Calculated properties

At the DFT-r2SCAN level, a neutral selenium vacancy in a sheet of boron monoselenide (BSe) (B-rich case, periodic cell with 36 atoms) shows a formation energy of 3.82 eV.
At the SevenNet-0 (machine-learned potential) level, a neutral platinum-on-nickel antisite (site 3 of 3) in CoNi₂Pt₃ (C2/m, monoclinic) (36-atom cell, chemical potentials of the pure elements) shows a formation energy of -0.09 eV.
According to DFT (LDA), a neutral V vacancy in TiVO4 (Pmc21) (24-atom cell, from the pure elements) (remark: doubtful: it includes the strain energy of another functional's geometry) has a formation energy of 6.65 eV.
According to SevenNet-0 (machine-learned potential), neutral hydrogen in an interstitial position in NbO₁₂Sc₆ (R-3, rhombohedral) (38-atom cell, chemical potentials of the pure elements) has a formation energy of -2.21 eV.
At the optPBE-vdW level, a neutral He interstitial in Y8PTe4Se3 (R-3m) (32-atom cell, from the pure elements) (remark: doubtful: it includes the strain energy of another functional's geometry) shows a formation energy of 1.70 eV.
According to DFT-PBEsol, a neutral scandium-on-lanthanum antisite (site 2 of 2) in La₃O₆Sc (Amm2, orthorhombic) (30-atom cell, chemical potentials of the pure elements) has a formation energy of 0.68 eV.
At the HSE06+D3(BJ) level, a neutral selenium vacancy (site 2 of 4) in SSe₂ (P1, triclinic) (S-rich case, periodic cell with 36 atoms) (remark: doubtful: it includes the strain energy of another functional's geometry) shows a formation energy of 0.69 eV.
According to DFT-HSE06, neutral nitrogen in an interstitial position in AlCoMo₃Nb₃ (R3, rhombohedral) (32-atom cell, chemical potentials of the pure elements) (remark: doubtful: it includes the strain energy of another functional's geometry) has a formation energy of -0.29 eV.
According to DFT-HSE06, a neutral antimony vacancy (site 8 of 8) in Al₃In₅Sb₈ (Pm, monoclinic) (32-atom cell, chemical potentials of the pure elements) (remark: doubtful: it includes the strain energy of another functional's geometry) has a formation energy of 2.74 eV.
At the PET-MAD-S 1.6 (machine-learned potential) level, a neutral strontium vacancy in SrTe₂ (I4/mcm, tetragonal) (Te-rich case, periodic cell with 48 atoms) shows a formation energy of 0.75 eV.
According to DFT-PBEsol, a neutral hafnium vacancy in C₂HfTi₃ (P-3m1, trigonal) (36-atom cell, chemical potentials of the pure elements) has a formation energy of 4.94 eV.
At the r²SCAN+D3(BJ)-ATM+SOC level, the neutral zinc self-interstitial in S₃TeZn₄ (Amm2, orthorhombic) (32-atom cell, chemical potentials of the pure elements) shows a formation energy of 2.62 eV.
At the PET-OMAD-S (machine-learned potential) level, a neutral indium vacancy (12-fold site) in In₅PdY₃ (P31m, trigonal) (27-atom cell, chemical potentials of the pure elements) shows a formation energy of 1.70 eV.
According to SG4, the neutral zinc self-interstitial in Ca₅MgZn₂ (Fmmm, orthorhombic) (32-atom cell, chemical potentials of the pure elements) (remark: doubtful: it includes the strain energy of another functional's geometry) has a formation energy of 0.21 eV.
According to DFT-r2SCAN, a neutral zinc vacancy in O₈Si₃Zn₂ (C2/m, monoclinic) (26-atom cell, chemical potentials of the pure elements) (remark: doubtful: it includes the strain energy of another functional's geometry) has a formation energy of 5.30 eV.
At the DFT-HSE06 level, a neutral selenium-on-tantalum antisite (next to 6 Se) in Se₃TaTeW (P3m1, trigonal) (36-atom cell, chemical potentials of the pure elements) (remark: doubtful: it includes the strain energy of another functional's geometry) shows a formation energy of 3.71 eV.
At the AM05 level, a neutral phosphorus-on-indium antisite (next to 2 N) in As₂In₄NP (Pmm2, orthorhombic) (32-atom cell, chemical potentials of the pure elements) (remark: doubtful: it includes the strain energy of another functional's geometry) shows a formation energy of 1.01 eV.
At the r²SCAN+rVV10 level, a neutral cadmium vacancy (site 3 of 4) in Cd₄SeTe₄Zn (Cm, monoclinic) (30-atom cell, chemical potentials of the pure elements) shows a formation energy of 2.79 eV.
According to PET-MAD-S 1.6 (machine-learned potential), a neutral Cu vacancy (6-fold site) in YCu6Ge2 (P4/mmm) (36-atom cell, from the pure elements) has a formation energy of 0.76 eV.
At the DFT (LDA) level, a neutral strontium-on-magnesium antisite in BaMg₂Si₂Sr (P4mm, tetragonal) (24-atom cell, chemical potentials of the pure elements) (remark: doubtful: it includes the strain energy of another functional's geometry) shows a formation energy of 0.51 eV.
At the DFT-r2SCAN level, a neutral germanium vacancy (site 7 of 7) in CGe₇ (Imm2, orthorhombic) (Ge-rich case, periodic cell with 32 atoms) (remark: doubtful) shows a formation energy of 1.47 eV.
According to DFT (LDA), a neutral cesium vacancy (14-fold site) in Ag₃Cs₃P₂ (R-3m, rhombohedral) (32-atom cell, chemical potentials of the pure elements) (remark: doubtful: it includes the strain energy of another functional's geometry) has a formation energy of 2.38 eV.
At the DFT (LDA) level, a neutral Ge-on-Te antisite (site 2 of 3) in SnGeSeTe (P3m1) (48-atom cell, from the pure elements) (remark: doubtful) shows a formation energy of 1.20 eV.
According to MACE-MPA-0 (machine-learned potential), a neutral In vacancy in Heusler TiCu2In (Fm-3m) (32-atom cell, from the pure elements) has a formation energy of 1.75 eV.